Calculated properties

Cu4 Sr1 Zn4 in I4/m was studied in r²SCAN, where its unscreened plasma frequency equals 5.36 eV, its rms band velocity at the Fermi level equals 7.12 ×10⁵ m/s, its ρ0λ product equals 13.4 ×10⁻¹⁶ Ω m², its ωp,min equals 4.97 eV, its maximum plasma frequency equals 6.08 eV and its ρ0λ along the best axis equals 11.1 ×10⁻¹⁶ Ω m².
Within r²SCAN, Ag2 Ga3 Mg1 in Pmc21 is found to have an unscreened plasma frequency of 5.93 eV, an rms band velocity at the Fermi level of 8.82 ×10⁵ m/s, a ρ0λ product of 13.1 ×10⁻¹⁶ Ω m², an ωp,min of 5.67 eV, a maximum plasma frequency of 6.36 eV and a ρ0λ along the best axis of 11.2 ×10⁻¹⁶ Ω m².
Within r²SCAN, Au1 Sr4 in Pm-3m is found to have an unscreened plasma frequency of 2.89 eV, an rms band velocity at the Fermi level of 4.60 ×10⁵ m/s and a ρ0λ product of 30.5 ×10⁻¹⁶ Ω m².
Within r²SCAN, Y1 Zr5 in Amm2 is found to have an unscreened plasma frequency of 2.87 eV, an rms band velocity at the Fermi level of 3.45 ×10⁵ m/s, a ρ0λ product of 22.8 ×10⁻¹⁶ Ω m², an ωp,min of 2.41 eV, a maximum plasma frequency of 3.45 eV and a ρ0λ along the best axis of 16.6 ×10⁻¹⁶ Ω m².
LaFe9Al4 in I4/mcm was studied in r²SCAN, where its unscreened plasma frequency equals 3.10 eV, its rms band velocity at the Fermi level equals 2.96 ×10⁵ m/s, its ρ0λ product equals 18.3 ×10⁻¹⁶ Ω m², its ωp,min equals 2.72 eV, its maximum plasma frequency equals 3.75 eV and its ρ0λ along the best axis equals 12.3 ×10⁻¹⁶ Ω m².
Ga6 Sc1 V6 in Immm was studied in r²SCAN, where its unscreened plasma frequency equals 2.49 eV, its rms band velocity at the Fermi level equals 2.63 ×10⁵ m/s, its ρ0λ product equals 22.3 ×10⁻¹⁶ Ω m², its ωp,min equals 2.04 eV, its maximum plasma frequency equals 2.89 eV and its ρ0λ along the best axis equals 17.2 ×10⁻¹⁶ Ω m².
C1 Hf3 N2 in Immm was studied in r²SCAN, where its unscreened plasma frequency equals 7.11 eV, its rms band velocity at the Fermi level equals 9.72 ×10⁵ m/s, its ρ0λ product equals 9.80 ×10⁻¹⁶ Ω m², its ωp,min equals 6.16 eV, its maximum plasma frequency equals 7.92 eV and its ρ0λ along the best axis equals 8.36 ×10⁻¹⁶ Ω m².
Au1 Sn3 Sr2 Zn4 in P-4m2 was studied in r²SCAN, where its unscreened plasma frequency equals 4.28 eV, its rms band velocity at the Fermi level equals 7.84 ×10⁵ m/s, its ρ0λ product equals 22.1 ×10⁻¹⁶ Ω m², its ωp,min equals 2.80 eV, its maximum plasma frequency equals 4.85 eV and its ρ0λ along the best axis equals 17.2 ×10⁻¹⁶ Ω m².
Al3 Rh2 Ru1 Sc3 in P-62m was studied in r²SCAN, where its unscreened plasma frequency equals 3.35 eV, its rms band velocity at the Fermi level equals 3.19 ×10⁵ m/s, its ρ0λ product equals 15.2 ×10⁻¹⁶ Ω m², its ωp,min equals 3.09 eV, its maximum plasma frequency equals 3.82 eV and its ρ0λ along the best axis equals 12.8 ×10⁻¹⁶ Ω m².
Within r²SCAN, Bi1 S4 Y6 in Cmcm is found to have an unscreened plasma frequency of 2.36 eV, an rms band velocity at the Fermi level of 2.73 ×10⁵ m/s, a ρ0λ product of 27.6 ×10⁻¹⁶ Ω m², an ωp,min of 2.15 eV, a maximum plasma frequency of 2.66 eV and a ρ0λ along the best axis of 22.8 ×10⁻¹⁶ Ω m².
Within r²SCAN, Ga2 Ge2 La1 in I4/mmm is found to have an unscreened plasma frequency of 6.32 eV, an rms band velocity at the Fermi level of 9.29 ×10⁵ m/s, a ρ0λ product of 12.6 ×10⁻¹⁶ Ω m², an ωp,min of 2.68 eV, a maximum plasma frequency of 7.50 eV and a ρ0λ along the best axis of 9.37 ×10⁻¹⁶ Ω m².
Within r²SCAN, Pd4TlSb2As in Imm2 is found to have an unscreened plasma frequency of 4.78 eV, an rms band velocity at the Fermi level of 6.62 ×10⁵ m/s, a ρ0λ product of 15.3 ×10⁻¹⁶ Ω m², an ωp,min of 4.23 eV, a maximum plasma frequency of 5.71 eV and a ρ0λ along the best axis of 11.5 ×10⁻¹⁶ Ω m².
Within r²SCAN, Cu1 Ni1 Rh2 in P4mm is found to have an unscreened plasma frequency of 5.21 eV, an rms band velocity at the Fermi level of 3.52 ×10⁵ m/s, a ρ0λ product of 7.05 ×10⁻¹⁶ Ω m², an ωp,min of 4.60 eV, a maximum plasma frequency of 5.49 eV and a ρ0λ along the best axis of 6.35 ×10⁻¹⁶ Ω m².
Within r²SCAN, Zr3Pd2PtZn3 in P-62m is found to have an unscreened plasma frequency of 3.47 eV, an rms band velocity at the Fermi level of 3.80 ×10⁵ m/s, a ρ0λ product of 16.4 ×10⁻¹⁶ Ω m², an ωp,min of 2.83 eV, a maximum plasma frequency of 4.48 eV and a ρ0λ along the best axis of 10.7 ×10⁻¹⁶ Ω m².
Within r²SCAN, Al2 Co1 Fe1 Hf2 Rh2 in P-4m2 is found to have an unscreened plasma frequency of 2.53 eV, an rms band velocity at the Fermi level of 4.71 ×10⁵ m/s, a ρ0λ product of 37.3 ×10⁻¹⁶ Ω m², an ωp,min of 2.51 eV, a maximum plasma frequency of 2.55 eV and a ρ0λ along the best axis of 36.4 ×10⁻¹⁶ Ω m².
TaRu5Ga4 in P4/mmm was studied in r²SCAN, where its unscreened plasma frequency equals 5.09 eV, its rms band velocity at the Fermi level equals 5.05 ×10⁵ m/s, its ρ0λ product equals 12.0 ×10⁻¹⁶ Ω m², its ωp,min equals 2.90 eV, its maximum plasma frequency equals 5.89 eV and its ρ0λ along the best axis equals 9.10 ×10⁻¹⁶ Ω m².
Hf2Ta3Si4 in P21/c was studied in r²SCAN, where its unscreened plasma frequency equals 3.28 eV, its rms band velocity at the Fermi level equals 4.86 ×10⁵ m/s, its ρ0λ product equals 23.4 ×10⁻¹⁶ Ω m², its ωp,min equals 2.92 eV, its maximum plasma frequency equals 3.65 eV and its ρ0λ along the best axis equals 19.4 ×10⁻¹⁶ Ω m².
Cu1 Hf3 Mn2 in P4/mmm was studied in r²SCAN, where its unscreened plasma frequency equals 4.78 eV, its rms band velocity at the Fermi level equals 4.13 ×10⁵ m/s, its ρ0λ product equals 9.83 ×10⁻¹⁶ Ω m², its ωp,min equals 4.02 eV, its maximum plasma frequency equals 5.11 eV and its ρ0λ along the best axis equals 8.22 ×10⁻¹⁶ Ω m².
Within r²SCAN, B2 La3 N3 Rh2 in I4/mmm is found to have an unscreened plasma frequency of 3.60 eV, an rms band velocity at the Fermi level of 6.12 ×10⁵ m/s, a ρ0λ product of 24.0 ×10⁻¹⁶ Ω m², an ωp,min of 2.83 eV, a maximum plasma frequency of 3.93 eV and a ρ0λ along the best axis of 20.0 ×10⁻¹⁶ Ω m².
In2 Se6 Ta3 in P-6m2 was studied in r2SCAN+rVV10, where its unscreened plasma frequency equals 1.87 eV, its rms band velocity at the Fermi level equals 3.23 ×10⁵ m/s, its ρ0λ product equals 47.7 ×10⁻¹⁶ Ω m², its ωp,min equals 1.25 eV, its maximum plasma frequency equals 2.11 eV and its ρ0λ along the best axis equals 37.6 ×10⁻¹⁶ Ω m².
Mg1 Pd1 Rh2 Sc4 in R-3m was studied in r²SCAN, where its unscreened plasma frequency equals 3.92 eV, its rms band velocity at the Fermi level equals 4.17 ×10⁵ m/s, its ρ0λ product equals 14.0 ×10⁻¹⁶ Ω m², its ωp,min equals 3.60 eV, its maximum plasma frequency equals 4.08 eV and its ρ0λ along the best axis equals 13.3 ×10⁻¹⁶ Ω m².
Within r2SCAN+rVV10, skutterudite EuOs4Sb12 is found to have an unscreened plasma frequency of 1.94 eV, an rms band velocity at the Fermi level of 2.05 ×10⁵ m/s, a ρ0λ product of 30.9 ×10⁻¹⁶ Ω m² and a current spin polarisation P of 12 %.
La2C2Te in C2/c was studied in r²SCAN, where its unscreened plasma frequency equals 1.11 eV, its rms band velocity at the Fermi level equals 2.76 ×10⁵ m/s, its ρ0λ product equals 123 ×10⁻¹⁶ Ω m², its ωp,min equals 0.45 eV, its maximum plasma frequency equals 1.51 eV and its ρ0λ along the best axis equals 73.2 ×10⁻¹⁶ Ω m².
ordered LaPd2In0.5Al1.5 in P-4m2 was studied in r²SCAN, where its unscreened plasma frequency equals 4.22 eV, its rms band velocity at the Fermi level equals 4.57 ×10⁵ m/s, its ρ0λ product equals 13.8 ×10⁻¹⁶ Ω m², its ωp,min equals 2.76 eV, its maximum plasma frequency equals 4.79 eV and its ρ0λ along the best axis equals 10.6 ×10⁻¹⁶ Ω m².
O12 Pu7 in R-3 was studied in r2SCAN+U, where its unscreened plasma frequency equals 0.30 eV, its rms band velocity at the Fermi level equals 0.27 ×10⁵ m/s, its ρ0λ product equals 167 ×10⁻¹⁶ Ω m², its ωp,min equals 0.27 eV, its maximum plasma frequency equals 0.33 eV and its ρ0λ along the best axis equals 137 ×10⁻¹⁶ Ω m².
Within r2SCAN+rVV10, La4 O1 in Pm-3m is found to have an unscreened plasma frequency of 4.76 eV, an rms band velocity at the Fermi level of 4.75 ×10⁵ m/s, a ρ0λ product of 11.1 ×10⁻¹⁶ Ω m² and a current spin polarisation P of -2 %.
Cu4 Ge4 Y3 in Immm was studied in r²SCAN, where its unscreened plasma frequency equals 3.60 eV, its rms band velocity at the Fermi level equals 4.78 ×10⁵ m/s, its ρ0λ product equals 19.5 ×10⁻¹⁶ Ω m², its ωp,min equals 2.86 eV, its maximum plasma frequency equals 3.93 eV and its ρ0λ along the best axis equals 16.7 ×10⁻¹⁶ Ω m².
In1 Se3 Sn2 in I4/mmm was studied in r2SCAN+rVV10, where its unscreened plasma frequency equals 3.37 eV, its rms band velocity at the Fermi level equals 7.09 ×10⁵ m/s, its ρ0λ product equals 32.3 ×10⁻¹⁶ Ω m², its ωp,min equals 2.58 eV, its maximum plasma frequency equals 3.70 eV and its ρ0λ along the best axis equals 26.3 ×10⁻¹⁶ Ω m².
Au2 Mg1 Sn1 Sr1 in I-4m2 was studied in r²SCAN, where its unscreened plasma frequency equals 4.86 eV, its rms band velocity at the Fermi level equals 6.25 ×10⁵ m/s, its ρ0λ product equals 14.7 ×10⁻¹⁶ Ω m², its ωp,min equals 4.83 eV, its maximum plasma frequency equals 4.87 eV and its ρ0λ along the best axis equals 13.8 ×10⁻¹⁶ Ω m².
Bi1 Mn1 O6 Pt1 in P42nm was studied in r²SCAN, where its unscreened plasma frequency equals 0.91 eV, its rms band velocity at the Fermi level equals 1.49 ×10⁵ m/s, its ρ0λ product equals 101 ×10⁻¹⁶ Ω m², its ωp,min equals 0.65 eV, its maximum plasma frequency equals 1.02 eV and its ρ0λ along the best axis equals 84.7 ×10⁻¹⁶ Ω m².
Within r²SCAN, Ga2 Sc5 Si1 in I4/mcm is found to have an unscreened plasma frequency of 1.87 eV, an rms band velocity at the Fermi level of 1.84 ×10⁵ m/s, a ρ0λ product of 29.9 ×10⁻¹⁶ Ω m², an ωp,min of 1.81 eV, a maximum plasma frequency of 1.90 eV and a ρ0λ along the best axis of 28.9 ×10⁻¹⁶ Ω m².
Within r²SCAN, Nb1 W1 Zr1 in Imma is found to have an unscreened plasma frequency of 4.48 eV, an rms band velocity at the Fermi level of 3.79 ×10⁵ m/s, a ρ0λ product of 10.4 ×10⁻¹⁶ Ω m², an ωp,min of 4.25 eV, a maximum plasma frequency of 4.81 eV and a ρ0λ along the best axis of 9.44 ×10⁻¹⁶ Ω m².